First-principles data

formula; symmetry; system; method; remark; result
1T-VS2; P-3m1; -; r²SCAN; -; "density of states N(E) averaged over approximately EF ± 0.4 eV 0.532 states/eV per atom; spin polarisation of the electronic states near the Fermi level 69.34 %; largest local magnetic moment (spin contribution) 1.092 μ_B"
Zr3C2O; C2/m; -; DFT-LDA; -; density of states N(E) averaged over approximately EF ± 0.4 eV 0.270 states/eV per atom
CaCoGa4; P2_1/m; Ni_Co center, 1 in 4; r2SCAN+rVV10; -; density of states N(E) averaged over approximately EF ± 0.4 eV 0.422 states/eV per atom
SrPdSi3; Fmm2; -; r²SCAN; -; density of states N(E) averaged over approximately EF ± 0.4 eV 0.298 states/eV per atom
Cr3Si-type Mo3Si; -; Rh_Si center, 1 in 8; r²SCAN; -; density of states N(E) averaged over approximately EF ± 0.4 eV 0.505 states/eV per atom
rock-salt CrN; Fm-3m; Ir substituting for Cr, 1 in 16; r²SCAN; not the ground state; "density of states N(E) averaged over approximately EF ± 0.4 eV 0.339 states/eV per atom; spin polarisation of the electronic states near the Fermi level 93.11 %; total magnetic moment per cell 45 μ_B; largest local magnetic moment (spin contribution) 2.661 μ_B"
HfTi3Ta4Cr4; P2/m; -; GGA-PBEsol; -; "density of states N(E) averaged over approximately EF ± 0.4 eV 0.964 states/eV per atom; shear modulus (VRH average) 62.69 GPa; VRH Young's modulus 169.5 GPa; maximum zone-centre phonon frequency ω_max of the modelled cell 382.3 cm⁻¹; formation energy referenced to the Imma phases of TiTaCr and HfTaCr 5.571 meV per atom; Poisson's ratio (Hill) 0.352"
V3W3N4; P4mm; -; v2-sregTM; -; density of states N(E) averaged over approximately EF ± 0.4 eV 0.488 states/eV per atom
Fe6CoGe; R-3m; Al_Fe center (next to 3 Co, 10 Fe and 1 Ge), 1 in 24; optB86b-vdW; -; "density of states N(E) averaged over approximately EF ± 0.4 eV 0.779 states/eV per atom; spin polarisation of the electronic states near the Fermi level -26.53 %; total magnetic moment per cell 59.1 μ_B; largest local magnetic moment (spin contribution) 2.483 μ_B"
Pt2PdGe; Fmmm; neutral V_Pt center (13-fold site), 32-atom cell; r²SCAN; -; density of states N(E) averaged over approximately EF ± 0.4 eV 0.359 states/eV per atom
Au3GaAl2; P21/m; neutral Au-on-Ga antisite, 24-atom cell; GGA-PBEsol; -; density of states N(E) averaged over approximately EF ± 0.4 eV 0.284 states/eV per atom
VNi6Si; P4/mmm; neutral Ni-on-Si antisite, 32-atom cell; r²SCAN; -; "density of states N(E) averaged over approximately EF ± 0.4 eV 0.784 states/eV per atom; spin polarisation of the electronic states near the Fermi level -9.81 %; total magnetic moment per cell 1.054 μ_B; largest local magnetic moment (spin contribution) 0.727 μ_B"